{"compound": "Cu2HgIn2Se3S2", "space_group": "Cm", "method": "DFT (LDA)", "remark": "doubtful: it includes the strain energy of another functional's geometry", "E_mix (ref. Cu2HgIn2S5 and Cu2HgIn2Se5, both Cm) [meV atom⁻¹]": 0.051}